| Formula | Symmetry | Case | Method | Result |
|---|---|---|---|---|
| ordered Si0.5Sn0.5 | Amm2, No. 38 | (010)-oriented surface, 12.7 Å film, hydrogen-capped | DFT (PBEsol) | surface energy relative to the bulk and H2 molecules 0.361 J/m² |
| PtCu3 | C2/m, No. 12 | (010)-oriented surface, 6.8 Å film | DFT (PBEsol) | mean distance to the nearest neighbour 2.488 Å; distance between the film's outermost nuclei 5.248 Å; shortest distance between two atoms 2.460 Å |
| ordered Ta0.6Nb0.4N | Amm2, No. 38 | S(N) defect (site 2 of 5), 10% S | DFT (r2SCAN) | density of states within about 0.4 eV of the Fermi level 0.132 states/eV per atom |
| HfZrSe4 | Pc | - | DFT (PBE) | lattice constant a 6.420 Å; lattice constant b 6.723 Å; lattice constant c 6.486 Å; density 6.948 g/cm³; mean distance to the nearest neighbour 2.656 Å; β of the conventional cell 90.51 ° |